| compound | symmetry | case | functional | remark | result |
|---|---|---|---|---|---|
| TiSi2 | Cmcm | randomly placed Si vacancies, 6.1 per 100 lattice sites, or 9% of the Si sites | r²SCAN on PBEsol geometries | - | approximate relative contribution of titanium to the PDOS at EF 87 %; approximate relative contribution of silicon to the PDOS at EF 13 % |
| tetragonal WSi2 | #139 | random distribution of Si on the W sublattice, c = 5.8/100 per lattice site, or 17% relative to W sites only | r²SCAN on PBEsol geometries | - | approximate relative contribution of tungsten to the PDOS at EF 62 %; approximate relative contribution of silicon to the PDOS at EF 38 % |
| cubic CoSi2 | #225 | random distribution of B on the Si sublattice, c = 5.8/100 per lattice site, or 9% relative to Si sites only | r²SCAN on PBEsol geometries | many defects may have changed form on relaxing | approximate relative contribution of cobalt to the PDOS at EF 80 %; approximate relative contribution of silicon to the PDOS at EF 18 %; approximate relative contribution of boron to the PDOS at EF 2 % |
| cubic W | #229 | random distribution of Al on the W sublattice, N_defects/N_sites = 12.0/100 | r²SCAN on PBEsol geometries | - | approximate relative contribution of tungsten to the PDOS at EF 100 %; approximate relative contribution of aluminum to the PDOS at EF 0.0 % |
| W2N | I41/amd | randomly placed C atoms on N sites, 3.1 per 100 lattice sites, or 9% of the N sites | r²SCAN on PBEsol geometries | - | approximate relative contribution of tungsten to the PDOS at EF 93 %; approximate relative contribution of nitrogen to the PDOS at EF 7 %; approximate relative contribution of carbon to the PDOS at EF 0.0 % |
| structurally amorphous Ir80B20 | - | melted and then quenched | r²SCAN on PBEsol geometries | a learned potential made the glass | approximate fraction of the projected DOS at the Fermi energy on Ir atoms 99 %; approximate fraction of the projected DOS at the Fermi energy on B atoms 1 % |
| hexagonal NbSi2 | #180 | O atoms randomly occupying interstitial sites, N_defects/N_sites = 5.8/100 | r²SCAN on PBEsol geometries | - | approximate relative contribution of niobium to the PDOS at EF 84 %; approximate relative contribution of silicon to the PDOS at EF 14 %; approximate relative contribution of oxygen to the PDOS at EF 2 % |
| Rh | Fm-3m | randomly placed interstitial O atoms, 5.8 per 100 lattice sites | r²SCAN on PBEsol geometries | - | approximate relative contribution of rhodium to the PDOS at EF 100 %; approximate relative contribution of oxygen to the PDOS at EF 0.0 % |
| cubic Al3Lu | #221 | random distribution of Lu on the Al sublattice, c = 5.8/100 per lattice site, or 8% relative to Al sites only | r²SCAN on PBEsol geometries | - | approximate relative contribution of lutetium to the PDOS at EF 75 %; approximate relative contribution of aluminum to the PDOS at EF 25 % |
| cubic Ir | #225 | C atoms randomly occupying interstitial sites, N_defects/N_sites = 12.0/100 | r²SCAN on PBEsol geometries | - | approximate relative contribution of iridium to the PDOS at EF 100 %; approximate relative contribution of carbon to the PDOS at EF 0.0 % |
| tetragonal MoSi2 | #139 | antisite mixing between the sublattices, LRO parameter 0.50, ordered = 1, random = 0 | r²SCAN on PBEsol geometries | run without spin, though such a defect may be magnetic; the lattice partly rebuilt itself on relaxing; a cell changed shape, which a film might not allow | approximate relative contribution of molybdenum to the PDOS at EF 82 %; approximate relative contribution of silicon to the PDOS at EF 18 % |
| cubic PdAl | #198 | random vacancies on the Pd sublattice, c = 6.2/100 per lattice site, or 12% relative to Pd sites only | r²SCAN on PBEsol geometries | - | approximate relative contribution of aluminum to the PDOS at EF 19 %; approximate relative contribution of palladium to the PDOS at EF 81 % |
| structurally amorphous Ir20Si80 | - | melted and then quenched | r²SCAN on PBEsol geometries | not fully relaxed; a learned potential made the glass | approximate fraction of the projected DOS at the Fermi energy on Ir atoms 47 %; approximate fraction of the projected DOS at the Fermi energy on Si atoms 53 % |
| hexagonal Pd2Si | #189 | random distribution of Si on the Pd sublattice, c = 3.2/100 per lattice site, or 5% relative to Pd sites only | r²SCAN on PBEsol geometries | a cell changed shape, which a film might not allow | approximate relative contribution of silicon to the PDOS at EF 19 %; approximate relative contribution of palladium to the PDOS at EF 80 % |
| orthorhombic HfAl | #63 | antisite mixing between the sublattices, LRO parameter 0.75, ordered = 1, random = 0 | r²SCAN on PBEsol geometries | a cell changed shape, which a film might not allow | approximate relative contribution of hafnium to the PDOS at EF 92 %; approximate relative contribution of aluminum to the PDOS at EF 8 % |
| Mo5Si3 | I4/mcm | antisite disorder, long-range order parameter 0.76, where 1 is ordered and 0 random | r²SCAN on PBEsol geometries | - | approximate relative contribution of silicon to the PDOS at EF 3 %; approximate relative contribution of molybdenum to the PDOS at EF 97 % |
| Cr3Si | Pm-3n | antisite disorder, long-range order parameter 0.75, where 1 is ordered and 0 random | r²SCAN on PBEsol geometries | - | approximate relative contribution of chromium to the PDOS at EF 100 %; approximate relative contribution of silicon to the PDOS at EF 0.0 % |
| cubic NiSi2 | #225 | H atoms randomly occupying interstitial sites, N_defects/N_sites = 2.9/100 | r²SCAN on PBEsol geometries | - | approximate relative contribution of nickel to the PDOS at EF 66 %; approximate relative contribution of silicon to the PDOS at EF 34 %; approximate relative contribution of hydrogen to the PDOS at EF 0.0 % |
| cubic TiN | #225 | random distribution of Cl on the N sublattice, c = 12.0/100 per lattice site, or 24% relative to N sites only | r²SCAN on PBEsol geometries | - | approximate relative contribution of titanium to the PDOS at EF 93 %; approximate relative contribution of nitrogen to the PDOS at EF 6 %; approximate relative contribution of chlorine to the PDOS at EF 1 % |
| structurally amorphous CoSi | - | melted and then quenched | r²SCAN on PBEsol geometries | a learned potential made the glass | approximate fraction of the projected DOS at the Fermi energy on Co atoms 94 %; approximate fraction of the projected DOS at the Fermi energy on Si atoms 6 % |